## Co3Al (Fm-3m)
DFT-r2SCAN results
wavenumber of the lowest-lying optical phonon at the Brillouin zone centre (negative if imaginary): 220.7 cm-1

## Al5In2As4P3 (R3m), (0001)-plane biaxial strain: +1%
r²SCAN+D4 results
mean electronic dielectric constant ε∞: 8.564
mean long-wavelength refractive index: 2.926